First-principles data

crystal	symmetry	case	method	remark	result	observed
PtSbTe	P213	neutral Sb vacancy	r²SCAN	-	vacancy-induced change in total magnetic moment 0.00 μ_B	-
Co10GeB3	Fm-3m	dilute Cu solute	r²SCAN	-	ΔH_sol(Cu) 0.41 eV; E_sol(Cu) at the solubility limit 0.41 eV; change in supercell volume due to one Cu atom 1.2 Å3; heat of solution at saturation minus that from the element 0.00 eV	-
Re2FeSi	Imm2, orthorhombic	-	r²SCAN	-	shear modulus μ 139 GPa; elastic modulus 360 GPa	-
cubic Zn2Ti3O8	-	aluminum substitutional on titanium (Al_Ti)	the study of a defect (r2SCAN, against HSE06's band edges, with one trapped carrier's self-interaction removed)	-	ΔHf of the defect at EF = E_VBM + Eg/2 in its most favorable growth limit 0.81 eV	-
NbAl3	Pm-3m, cubic	-	r²SCAN	-	formation energy from the elements -0.32 eV/atom	NbAl3 (I4/mmm): formation enthalpy -28.4 kcal/mol, or -0.308 eV/atom (298 K)
Mn4Fe3Al	R-3m, rhombohedral	-	r²SCAN	-	largest atomic magnetic moment 3.45 μ_B; saturation magnetic polarisation Js 1.46 T; Fermi-level spin polarization magnitude 12 %; energetic preference for ferromagnetism over the lowest-lying alternative ordering -82 meV per magnetic atom	-
Ag3Bi8S13	C2/m	-	r2SCAN+rVV10	-	K0 55 GPa	-
SrNdCuS3(100) slab	Pnma, orthorhombic	-	r²SCAN	-	surface energy 0.75 J m-2	-
V2Mo2C3	C2/m, monoclinic	Sn at infinite dilution	r²SCAN	-	ΔH_sol(Sn) 3.54 eV; E_sol(Sn) at the solubility limit 3.54 eV; change in supercell volume due to one Sn atom 4.3 Å3	-
In4SnSe4	Pa-3, cubic	bromine interstitial (Br_i)	a hydrogen-like model (on r2SCAN's band mass)	a hydrogen-like estimate	donor ionization energy ΔED from the conduction band edge 0.01 eV; deepest defect level measured from the nearest band edge 0.01 eV	-
Cs3GaSe3	P21/c	-	DD-r2SCANH with spin-orbit coupling	-	offset of the lowest direct gap above the band gap computed with DD-r²SCANH 0.10 eV	-
Pd5Sn(011) slab	Cmme, orthorhombic	-	RPBE	-	surface energy 1.08 J m-2	-